Calculated properties

We ran PBEsol on AlGa2PSb2 in P3m1, no. 156 and found that its DOS near EF (about ±0.2 eV) is 0.051 states/eV per atom.
We ran PW91 on Ba2LaTaO6 in R-3 (+4.5% biaxial strain in the (0001) plane, other dimensions held) and found that its electron effective mass m* is 0.76 m0.
When PbSiC2 in P3m1, no. 156 is calculated with PBEsol, the calculated energy gap is 0.22 eV.
When GeTeO4 in Cmmm (at 10 GPa) is calculated with PBEsol (remark: doubtful: the gap is so narrow that the bands may be inverted), the hole effective mass mh* harmonically averaged over directions is 0.566 m0.